Calculated properties

At the DFT (PBEsol) level, orthorhombic VTa₃P₄ [Pmm2, no. 25] (remark: doubtful: it includes the strain energy of another functional's geometry) shows a formation enthalpy of -0.97 eV atom⁻¹.

According to DFT (PBEsol), trigonal Cu₂SSe [P3m1, no. 156] (biaxially strained by -3% in the (100) plane) has a V/N of 17.2 Å3/atom.

Experimentally, H2CdO2 (P-3m1) has a formation enthalpy of -1.162 eV/atom (298.15 K, precipitated). At the rev-vdW-DF2 level, trigonal H₂CdO₂ [P-3m1, no. 164] shows a formation enthalpy of -1.11 eV atom⁻¹.

At the DFT (PBEsol) level, Sn2Si3C4Ge [R3m] (+0.5% biaxial strain in the (0001) plane) shows a V/N of 14.5 Å3/atom.

According to DFT (PBE), trigonal HgMn₃Te₄ [P-3m1, no. 164] (ferromagnetic) has a DOS near EF (about ±0.4 eV) of 0.610 states/eV per atom, a spin polarization P close to the Fermi level of 0.81 % and a maximum local spin moment of 3.578 μB.

At the GLLB-SC level, cubic barium titanium oxide ([001] axis strained uniaxially by -2%) (remark: doubtful) shows a hole effective mass (harmonic mean over directions) of 0.726 m_0.

At the DFT (LDA) level, monoclinic Co₂Au₂In₃Al₃ [Pm, no. 6] (biaxially strained by +1.2% in the (001) plane) shows an elastic strain energy of 2.513 meV per atom and a mean in-plane normal stress in the tension-positive convention of 2.066 GPa.

At the DFT (PBEsol) level, Cd4SeS3 [P-43m] shows a calculated bandgap energy of 0.81 eV.